First-principles data

formula & space group & case & theory & result \\
\hline
MgZnSi2O6 & Cm & - & DFT (PBE) & formation energy -2.47 eV per atom \\
I1 Ta2 & #12 & - & DFT (r2SCAN) & mean distance from the I site to its 12 nearest neighbours 3.189 Å \\
PdRuSi & P-62m & - & PET-OMat-S (machine-learned potential) & elastic constant C44 107.5 GPa; Poisson's ratio (Hill average) 0.379; longitudinal speed of sound in a polycrystal 5.424 km/s; transverse speed of sound in a polycrystal 2.394 km/s; elastic Debye temperature 332.5 K \\
Ge2 Mg1 O4 Sn1 & #107 & under 2 GPa pressure & DFT (r2SCAN) & calculated smallest direct gap 1.677 eV \\
Ge1 Mn4 P8 & #88 & - & DFT (PBE) & largest spin moment on one atom 1.150 μB \\
In2 N1 P1 & #156 & under 1 GPa pressure & DFT (PBEsol) & volume 19.9 Å³ per atom \\
SrCaRu2O6 & Imm2 & +2% uniaxial strain along [100] & DFT (PBEsol) & calculated band gap 0.00 eV \\
InGaAl2O6 & R3 & -3% biaxial strain in the (10-10) plane & PBE0@PBE & calculated smallest direct gap 5.634 eV \\